DFT results

a-InGaZnO4 (cooling rate 270 K/ps), O atom (neighbours Ga at 1.93 Å (which has 5 O), Zn at 2.04 Å (4 O), In at 2.19 Å (6 O), In at 2.22 Å (6 O)), quenched sample no. 4, free of defects by HSE06 ΔSCF on r2SCAN geometries (remark: not checked against measurements; a learned potential made the glass) → oxygen 1s core-level binding energy minus its mean value in the film without defects 0.42 eV